Computed values

With r2SCAN+rVV10, we obtain for a surface Zn atom (bonded to 3 O, and to N of the adsorbate; 0.1 Å above the adsorbate-free surface's top heavy atom; one of 2 alike) beside the adsorbed product of the step Zr(NMe2)4 → Zr(NMe2)3* + NMe2* on bare wurtzite ZnO(10-10) surface (coverage 0.75 per nm²) (remark: the product may have lower forms) a shortest Zn–O bond of 1.93 Å, a maximum Zn–O bond length of 2.02 Å and a substrate–adsorbate bond distance d(Zn–N) of 2.07 Å.